Computed values

Fr2YAcS4 in R-3m was studied in HSE06, where its theoretical bandgap energy equals 3.2 eV. Ta2NbN3S3 in P-1 was studied in G0W0 with spin-orbit coupling, where its theoretical bandgap energy equals 1.5 eV. Within r2SCAN, RbLiTeS3O12 in P63 is found to have a theoretical bandgap energy of 3.8 eV. Li2SiS3 in Cmc2_1 was studied in DD-r²SCANH, where its theoretical bandgap energy equals 5.1 eV. Within r²SCAN+rVV10, GeIBr in F-43m is found to have a theoretical bandgap energy of 2.5 eV. AgAlI4 in I41/a was studied in HSE06, where its theoretical bandgap energy equals 3.8 eV. K3Y(BO3)2 in Pnnm was studied in GW (G0W0 from r²SCAN), where its theoretical bandgap energy equals 6.0 eV. Na5LiB2P4 in P2_1 was studied in HSE06, where its theoretical bandgap energy equals 2.6 eV.